Calculated properties

Compound & Space group & System & Method & Mean outward shift of the defect site's first shell of neighbours [Å] & Largest shift of a host atom [Å] \\
\hline
Zr3NbC4 & R-3m & neutral Nb vacancy, 32-atom cell & GGA-PBE & 0.087 & 0.092 \\
Ge3Si3N8 & R-3m & neutral Ge-on-Si antisite (Ge_Si) (6-fold site), 28 atoms/cell & GGA-PBE & 0.064 & 0.068 \\